First-principles data

DFT (r2SCAN) predicts that N on P's site in zinc-blende GaP in F-43m has a Bader charge of the N atom in charge state 0 of -1.50 e.

HSE06 on r2SCAN geometries gives a Zn atom (bonded to 4 O; 3.92 Å from the defect) at an O vacancy (charge +2; the missing O was bonded to 2 Ga and 1 Zn; nearest metals Ga at 2.1 Å, Ga at 2.7 Å, Zn at 2.7 Å, Ga at 3.4 Å and Zn at 3.9 Å) in melt-quenched amorphous InGaZnO4 (quench rate 270 K/ps) (remark: such values missed their lab check; a learned potential made the glass) a ⁶⁷Zn quadrupole coupling constant (C_Q) of -27.8 MHz.